First-principles data

crystal; symmetry; method; result
Nb3Ni2Si3; Cmcm; r²SCAN; bulk modulus 216 GPa
BaSrYTaO6; P2_1; r²SCAN; "shear modulus 75 GPa; Young's modulus 192 GPa"
NbSbSe4; P-6m2; r²SCAN+rVV10; "density 6.00 g/cm³; energy above competing phases 190 meV/atom; cohesive energy 3.85 eV/atom; states at Fermi level 0.39 per eV per atom"
Ba2PaVO6; Fm-3m; HSE; "largest atomic moment 1.52 μB; magnetisation 0.00 T; lead of parallel spins over the best other order -10 meV per magnetic atom"
Sc2Ni4Cu2Ga5; Pm-3; r²SCAN; volume 13.7 Å³ per atom
Be2TeSe; P4/nmm; r²SCAN+rVV10; formation energy -0.51 eV per atom
Ni7O8; C2/m; r²SCAN+U; formation energy -1.10 eV per atom
MgTa2N4; P6_3mc; r²SCAN; volume 12.0 Å³ per atom
Lu2CuO4; I4/mmm; HSE; theoretical band gap 2.65 eV
Ge3MoO6; P312; r²SCAN+U; volume 13.8 Å³ per atom
CoRhPt; I4mm; r²SCAN; theoretical band gap 0.00 eV
Pd2CoIn; I4/mmm; GGA-PBEsol; formation energy -0.15 eV per atom
Hf3PtC2; Cmcm; r²SCAN; volume 14.5 Å³ per atom
LaAuGe; P6_3mc; r²SCAN; "density 9.45 g/cm³; energy above competing phases -44 meV/atom; cohesive energy 4.72 eV/atom; states at Fermi level 0.20 per eV per atom"
In2RuO6; P-31m; r²SCAN; "largest atomic moment 1.13 μB; magnetisation 0.22 T; size of the spin polarisation at Fermi level 100 %; lead of parallel spins over the best other order 16 meV per magnetic atom"
Cs4TeS; P4/mmm; r²SCAN; volume 52.2 Å³ per atom